DFT results

## UPt3 (space group P63/mmc), (0001) surface, film thickness 7.4 Å
DFT-PBEsol results
average nearest-neighbour interatomic distance: 2.817 angstrom
film thickness (nucleus to nucleus): 4.870 angstrom
shortest interatomic distance: 2.803 angstrom

## CdHgZn2S4 (space group P-42m), substitutional Ag on the Zn site (Ag_Zn), 1/8 substitution
PET-OMat-S (machine-learned potential) results
ΔE_sub: 1.80 eV

## wurtzite-stannite MgCu2SiS4, substitutional W on the Cu site (W_Cu), 1/8 substitution
DFT-r2SCAN results
cell spin magnetic moment: 1 Bohr magnetons
maximum site-projected spin moment: 0.496 Bohr magnetons

## Cs2RbScF6, film, in (110) orientation,, ~13 Å thick, indexed on the ordered crystal's axes, outermost F replaced by H
DFT-r2SCAN results
ionization potential: 4.75 eV

## FePt4 (space group I4/m)
EAM (force field) results
volume per atom: 14.1 Å^3/atom

## Pb7S4Se3 (space group P1), neutral Se-on-S antisite (site 3 of 4), 28-atom cell
DFT-HSE06 results
computed maximum bandgap in the neighbourhood of the Fermi energy: 0.635 eV
computed electronic gap between occupied and empty levels: 0.635 eV

## SrTa2Nb2O6 (space group P4/mmm), neutral O vacancy defect (Vac_O) (4-fold site), 33-atom supercell, elemental reference states
DFT-r2SCAN results
defect formation enthalpy ΔHf: 6.60 eV

## VIr2Zn (space group P4/mmm)
HSEsol results
computed bandgap: 0.00 eV

## HfZrSnS6 (space group R3)
SevenNet-l3i5+D3(BJ) (machine-learned potential) results
K0: 42 GPa

## Ta7Mo (space group P4/mmm), Hf substituting for Mo, 1 in 4
DFT-r2SCAN results
ΔE_sub: 0.57 eV

## MnAu2Zn (space group Fm-3m)
DFT-HSE06 results
net spin moment: 1.13 μB/atom
experiment: MnAu2Zn (B2, Pm-3m): saturation moment per atom = 1.15 μB

## TaCu (space group P4/nmm), (001) surface, 15.1 Å film
DFT-HSE06 results
computed bandgap: 0.00 eV

## Ga4SeSTe4 (space group Cm)
DFT-HSE06 results
formation energy per atom: -0.51 eV/atom

## MoRh2Al (space group P4/mmm), (110) surface, film thickness 9.9 Å
DFT-r2SCAN results
average DOS within approximately ±0.2 eV of the Fermi level: 0.725 states/eV per atom

## Ag3AuAl4S2Te6 (space group P1)
EV93 results
electron band mass: 0.17 m_0

## Sc3Sb2Te (space group C2/m), substitutional Mn on the Sb site (Mn_Sb), 1/10 substitution
DFT-HSE06 results
average DOS within approximately ±0.4 eV of the Fermi level: 0.227 states/eV per atom